{"compound": "the reaction SiClF* → SiF* + Cl* on Si-terminated PtSi(011) (axes b < a < c)", "method": "optB88-vdW//rev-vdW-DF2", "remark": "the same calculation in rev-vdW-DF2 missed its lab check", "activation barrier from the adsorbed reactant [eV]": 0.47}
{"compound": "NiSi (nickel monosilicide)", "space_group": "Pnma, No. 62", "system": "unsupported 3.06-nm-thick nanosheet with (001) faces, made, slab of 44 atomic layers cleaved to leave Si 0.59 Å above the underlying Ni plane on each face", "method": "RPBE on rescaled r²SCAN geometries", "remark": "this method missed its lab check on elements' work functions", "work function [eV]": 4.42}
{"compound": "amorphous SiO2 with 4.1 OH per nm²", "system": "band of the antisymmetric Si-O stretch of O bonded to two Si (the higher in wavenumber of 2 such; one mode per cell) at the reacting site after the step O-H* + O-SiCl3* → (O)2SiCl2* + HCl (earlier: SiCl4 binds at O-H and loses Cl as HCl), 1.5 nm² cell", "method": "PBEsol", "remark": "one small patch, and a learned potential made the glass; the product may have lower forms", "mean length of the stretching bonds [Å]": 1.636}
{"compound": "D019 Rh3Mo", "space_group": "P63/mmc, No. 194", "method": "LAK", "remark": "not checked against measurements", "Fermi surface area summed over both spins [Å⁻²]": 34.1, "mean Fermi velocity [×10⁵ m/s]": 4.37, "density of states at the Fermi level [states/(eV atom)]": 0.843}
{"compound": "adsorbed Mo(CH2CHCH2)(CO)2 on Mo(110)", "method": "optB88-vdW//rev-vdW-DF2", "remark": "the same calculation in rev-vdW-DF2 missed its lab check", "formation energy (against Mo(s), CH4(g), H2O(g) and H2(g)) [eV]": 3.25}
{"compound": "amorphous InGaZnO4 (a-InGaZnO4)", "system": "In atom (neighbours O at 2.03, 2.08, 2.09, 2.25 and 2.49 Å; nearest metal Ga at 3.23 Å; 4.23 Å from the defect) at an O vacancy (charge +1; the missing O was bonded to 1 In, 2 Ga and 1 Zn; nearest metals Ga at 1.8 Å, Zn at 2.1 Å, In at 2.3 Å, Ga at 2.3 Å and Ga at 3.4 Å)", "method": "HSE06 on r²SCAN geometries", "remark": "a learned potential made the glass; it may ionize in a larger cell; this form is never the stable one in HSE06", "net s spin on the atom (in its PAW sphere) [electrons]": 0.009, "net p spin on the atom (in its PAW sphere) [electrons]": 0.004, "net d spin on the atom (in its PAW sphere) [electrons]": 0.000}
{"compound": "the aqueous reaction HCl + Zr(OH)3(OHf(OH)3) → HfCl(OH)3 + Zr(OH)4", "system": "undissociated molecules at 1 mol/L in pure water, no explicit solvent", "method": "PBE0-D3(BJ)/SMD//B3LYP-D4", "remark": "checked against only a few measurements", "Gibbs energy of reaction at 25 °C [kJ/mol]": -40.4}
{"compound": "C/NiSi2(111) adlayer system with atomic C on the Si termination", "system": "surface cell area 1.15 nm²", "method": "rev-vdW-DF2", "remark": "not checked against measurements; the surface itself rearranges; may be far too high, as forms that rebuild the surface were set aside", "mean formation energy per adsorbate (7.8 per nm², against CH4(g) and H2(g)) [eV]": 2.41}
{"compound": "amorphous In-Ga-Zn-O (In:Ga:Zn = 5:1:6)", "system": "O atom (bonded to 1 In, 1 Ga and 2 Zn; 3.02 Å from the defect) at interstitial H (charge -1; as a hydroxyl; nearest metals Zn at 2.1 Å, In at 2.4 Å, Zn at 2.5 Å, Zn at 2.6 Å and Zn at 2.9 Å)", "method": "LAK on r²SCAN geometries", "remark": "such values missed their lab check; a learned potential made the glass; the structure isn't a minimum in HSE06; it may ionize in a larger cell; metals trap two of the electrons, and in HSE06 such forms are almost never as stable as charge +1; includes a lasting rearrangement of the glass", "quadrupole coupling C_Q of ¹⁷O [MHz]": -2.99}
{"compound": "dissociative ionization of gaseous La(NH2) by electron impact yielding La⁺ + NH2 + 2 e⁻", "method": "PBE0-D3(BJ)//ωB97X-D3(BJ)", "remark": "not checked against measurements; an atom's spin-orbit lowering may be too small", "thermochemical threshold energy at 0 K [eV]": 9.43}
{"compound": "aqueous conversion of [MoOF3(OH)(H2O)]⁻ (distorted octahedral, doublet) to [MoOF3(OH)]⁻ (trigonal bipyramidal, doublet)", "system": "H₂O(l) used to balance the equation", "method": "r²SCAN-D4/SMD//B3LYP-D4 with no outer waters", "remark": "not checked against measurements", "standard Gibbs energy change at 25 °C [kJ/mol]": -3.4}
{"compound": "interstitial O in amorphous Ga-Zn oxide (Ga:Zn = 1:1)", "system": "charge -2, as an oxide ion, with O bonded to Zn at 1.97 Å, Ga at 1.99 Å, Ga at 2.01 Å, Zn at 2.18 Å", "method": "r²SCAN", "remark": "a learned potential made the glass", "highest harmonic wavenumber of the defect's atoms, with the host held [cm-1]": 532, "Bader charge of that O [e]": -1.32}
{"compound": "single gas-phase pair of neutral Cu and Br atoms", "system": "energetically most favorable electronic state identified", "method": "scalar-relativistic r²SCAN", "highest occupied orbital energy (2 Å apart) [eV]": -6.01}
{"compound": "zinc-blende boron monoarsenide", "system": "P_{i} center", "method": "HSE06", "remark": "a lower state may be missing; this method missed its lab check", "highest stable charge [e]": 1, "lowest stable charge [e]": -1}
{"compound": "2H-aluminium nitride", "system": "C_{N} center, spin-polarized, total moment 2 μB at charge state +1 and 1 μB at charge state 0", "method": "r²SCAN", "remark": "such values missed their lab check", "effective phonon energy (charge +1, along the +1/0 configuration coordinate) [meV]": 47, "relaxation energy (charge 0, from the geometry of charge +1) [eV]": 0.70, "Huang Rhys factor (charge 0, from the geometry of charge +1)": 11, "effective phonon energy (charge 0, along the +1/0 configuration coordinate) [meV]": 56, "emission width at 0 K (electron capture at charge +1) [eV]": 0.52}
{"compound": "F/Si(100)-(2×1) with F-Si-Si-F dimers", "system": "etch step (*Si)2(*SiF)Si• + CH3Cl(g) → (*Si)2(*SiF)SiCl + CH3(g) (the dangling bond taking Cl from CH3Cl), 1.18 nm² surface cell", "method": "HSE06-D3(BJ)//r²SCAN+rVV10", "remark": "its k-points omit Γ, so the gap may be too wide", "lowest unoccupied level of the slab (after the step, with any gaseous product gone, relative to vacuum) [eV]": -5.15}